First-principles data

compound & space group & functional & remark & result \\
\hline
MnIr$_4$Al$_5$ & P4/mmm & r²SCAN & metallic, and in good metals electrons carry most of the heat & K/G 1.66; longitudinal wave velocity 5.49 km/s; speed of sound (transverse waves) 3.17 km/s; Debye velocity 3.52 km/s; Debye temperature θ$_D$ 440 K; κ$_{ph}$,min 1.2 W m⁻¹ K⁻¹ \\
MgMn$_4$P$_2$ & Cmmm & r²SCAN & - & ω$_p$ 2.12 eV; root mean square (RMS) electron velocity on the Fermi surface 3.05 ×10⁵ m/s; ρ·λ 35.3 ×10⁻¹⁶ Ω m²; ħω_p,min 0.68 eV; largest principal plasma frequency 2.78 eV; ρλ along the most favorable axis 22.0 ×10⁻¹⁶ Ω m² \\
CrCo2Pd6 & Fmmm & r²SCAN & - & Bader partial charge averaged over Cr sites 1.01 e; Bader partial charge averaged over Co sites 0.44 e; Bader partial charge averaged over Pd sites -0.32 e \\
MnTiO$_3$-I & - & r²SCAN+U shifted to the HSE06 gap & - & energy at which direct absorption first reaches 1 per micrometre 3.64 eV; calculated absorption onset energy minus bandgap 0.06 eV; energy at which direct absorption first reaches 10 per micrometre 3.67 eV; 589 nm absorption coefficient due to k-conserving transitions 0.00 per μm; η$_{max}$ of an ideal 0.5 μm thick solar cell (direct transitions only) 0.7 % \\
ErBr$_3$ & C2/m & r²SCAN+rVV10 & - & m*$_{DOS}$,h 3.2 m_0; N$_V$ (300 K) 1.5e+20 per cm³; splitting of the top two valence bands 0.10 eV \\
Sc2Zn3Ga2 & C2/m & r²SCAN & - & imaginary part of the interband dielectric function at 0.5 eV 47; imaginary part of the interband dielectric function at 0.75 eV 31; imaginary part of the interband dielectric function at 1 eV 27; imaginary part of the interband dielectric function at 1.25 eV 26; imaginary part of the interband dielectric function at 1.5 eV 22; imaginary part of the interband dielectric function at 2 eV 20 \\
CaC2-type GdC$_2$ & - & r²SCAN & - & ρλ product along the least favorable axis 12.8 ×10⁻¹⁶ Ω m² \\
SrPd$_2$F$_{11}$ & I4/mcm & r²SCAN & - & shortest Pd–F distance 1.83 Å; shortest Sr–F distance 2.51 Å \\